1. SnNbS2Se2 [Cm], 2D form, layer number N = 1: PBE+D3(BJ) cleavage energy 0.43 J/m2
2. tetragonal SnO, 2D form, thickness of 3 layers: rev-vdW-DF2 ionization energy 4.54 eV; vs lab value: SnO (P4/nmm): ionisation energy = 4.65 eV (film, p-type, measured in air, photoelectron spectroscopy in air)
3. AlGa2PAs2 [Imm2], neutral P-on-As antisite (P_As), 30-site supercell: GGA-PBEsol computed widest gap near the Fermi level 1.304 eV, computed gap between filled and empty levels 1.304 eV
4. ordered Sn0.5Ge0.5 (0001) surface [R-3m], H-terminated 7.1 Å slab: LDA (remark: doubtful: it includes the strain energy of another functional's geometry) surface energy relative to the bulk and H2 molecules 0.402 J/m²
5. Sb2Ge3O9, Al atom occupying a Ge lattice site (Al_Ge) in a sheet, 1-in-6 replacement: r²SCAN electron affinity 6.12 eV
6. FeSb2, thin film exposing the (001) face, thickness ≈ 8 Å, Co substituted for the outermost Fe: AM05 net moment 0.34 μB/atom
7. ordered Al0.25In0.75As0.25Sb0.75 [R3m]: HSE06 (remark: doubtful: it includes the strain energy of another functional's geometry) energy of mixing from Al4AsSb3 and In4AsSb3 in the P-43m structure 6.333 meV/atom
8. ordered Sn0.2Ge0.8Te [Cm], Bi atom occupying a Te lattice site (Bi_Te) (site 3 of 3), dopant: Bi, 20%: GGA-PBEsol computed gap between filled and empty levels 0.000 eV
9. AlScInN3 [Imm2]: GGA-PBE volume 11.0 Å³/atom
10. ordered Cd0.5Zn0.5Cl2 [C2/m], 2D form, thickness of 2 layers: MACE-MPA-0+D3(BJ) (machine-learned potential) cleavage energy 0.23 J/m2
11. BaI2 [P31m], neutral native Ba interstitial (Ba_i), 27-site supercell: rSCAN computed widest gap near the Fermi level 3.090 eV, computed gap between filled and empty levels 0.000 eV
12. Sn5Si9 [Cm], In atom occupying a Sn lattice site (In_Sn) (site 3 of 5), 1-in-15 replacement: GGA-PBE lattice constant a 7.208 Å, lattice constant b 4.160 Å, lattice constant c 24.06 Å, mean distance from the doped site to its 4 nearest neighbours 2.633 Å, change in volume per atom -0.105 %
13. Al3AuLa [I4mm], neutral Au vacancy defect (Vac_Au), 25-site supercell: GGA-PBEsol mean outward shift of the defect site's first shell of neighbours -0.223 Å, largest shift of a host atom 0.269 Å
14. YScGa4N6 [Cm], C substituting for N (site 3 of 4), 8.33% C: GGA-PBE (remark: doubtful) computed widest gap near the Fermi level 1.892 eV
15. PtLaGe (110) surface [I41md], thickness t = 7.6 Å: GGA-PBE work function 3.54 eV
16. Si2N2O, thin film exposing the (010) face, ~8 Å thick: PBE+D3 electron affinity 3.53 eV
17. Cu2Na [Fd-3m], Cd atom occupying a Cu lattice site (Cd_Cu), 1-in-16 replacement: GGA-PBEsol substitution energy -0.21 eV
18. MgCdO2 [P4/mmm], (110) surface, 6.9 Å film: PW91 electron affinity 3.87 eV
19. In2ScYN4 [Pmm2]: GGA-PBE mean electronic relative permittivity 9.486, long-wavelength refractive index (mean over directions) 3.080
20. HfTa3C4 [R-3m], neutral Hf-on-Ta antisite (site 1 of 2), 32-atom cell: optB88-vdW density of states within about 0.4 eV of the Fermi level 0.286 states/eV per atom
21. ZnNa2S2 [Ibam]: GGA-PBEsol computed band gap 2.40 eV
22. CsO3Cl (100) surface [Pmn21], thickness t = 13.1 Å: r²SCAN computed band gap 5.78 eV
23. Sb4Se3Te3, sheet: PBE+D3 (remark: doubtful) ionization energy 5.00 eV
24. PbFCl-type SmOCl (100) surface, thickness t = 3.9 Å: HSE06+D3(BJ)-ATM net moment 1.67 μB/atom
25. CuGaS2 [Pmn21], (100) surface, 5.7 Å film: PW91 electron affinity 4.36 eV
26. AlIn2As3 [P3m1], neutral As vacancy defect (Vac_As) (next to 4 In), 24-site supercell: PBE0 computed widest gap near the Fermi level 0.347 eV, computed gap between filled and empty levels 0.000 eV
27. AuCuSn2 [P-6m2]: PET-OMat-S (machine-learned potential) elastic constant C44 28.36 GPa, Poisson's ratio (Hill average) 0.346, longitudinal speed of sound in a polycrystal 3.295 km/s, transverse speed of sound in a polycrystal 1.599 km/s, elastic Debye temperature 192.1 K
28. zincite (ZnO), (10-10) face, thickness t = 11.2 Å: Tersoff (force field) surface energy 0.59 J/m2
29. CdCl2 [R-3m], sheet, 2 layers: PET-OMat-S+D3(BJ) (machine-learned potential) cleavage energy 0.20 J/m2
30. Cd3MgSe4 [R-3m], neutral Se vacancy (next to 6 Cd), 32-atom cell, from the pure elements: r²SCAN defect formation energy 2.72 eV
31. 2H-ZnS (10-10) surface, thickness t = 16.4 Å: GGA-PBEsol electron affinity 3.77 eV; vs lab value: ZnS (phase not stated): electron affinity = 4 eV
32. Si2CGe [P3m1], (11-20) surface, 7.0 Å film: GGA-PBEsol surface energy 0.90 J/m2